Simulation summary

With DFT-PBE, we obtain for the (100) surface of TaSi2 (space group #139) (t_film = 9.8 Å) a surface energy of 2.5 J/m².
With DFT-PBE, we obtain for titanium-site tantalum in a sheet of HfZrTiSe6 (1 out of 4) a work function of 5.1 eV.